First-principles data

Sr2Rh3IrGa4 [P-4m2] by r2SCAN -> absorption of a small sphere in water (400 to 700 nm) 21 μm²/μm³, absorption of a small sphere in water (700 to 1350 nm) 4.9 μm²/μm³
Hf5Al3N [P6_3/mcm, #193] by r2SCAN -> absorption of a small sphere in water (400 to 700 nm) 16 μm²/μm³, absorption of a small sphere in water (700 to 1350 nm) 4.9 μm²/μm³
Ba2Pt2Sn [Immm, #71] by r2SCAN -> absorption of a small sphere in water (400 to 700 nm) 20 μm²/μm³, absorption of a small sphere in water (700 to 1350 nm) 6.3 μm²/μm³
CaLa2MgIr [P4/mmm, #123] by r2SCAN -> absorption of a small sphere in water (400 to 700 nm) 27 μm²/μm³, absorption of a small sphere in water (700 to 1350 nm) 6.3 μm²/μm³